We ran transition-state theory on HSE06-D3(BJ)//r2SCAN+rVV10 on the reaction OH* + EtSH → SEt* + H2O (EtSH = ethanethiol) on a-SiO$_{2}$ with an OH site density of 4.1 sites/nm² (1.45 nm² cell, gas at 10 Pa) (remark: r2SCAN+rVV10 missed its lab check on sticking probabilities; one patch of a glass that a learned potential made; the slab has a lower form) and found that its log10 of the net rate per site in s⁻¹, ignoring competing reactions (150 °C) is -12.3, its log10 of the net rate per site in s⁻¹, ignoring competing reactions (250 °C) is -10.0, its log10 of the net rate per site in s⁻¹, ignoring competing reactions (350 °C) is -8.5 and its log10 of the net rate per site in s⁻¹, ignoring competing reactions (450 °C) is -7.3.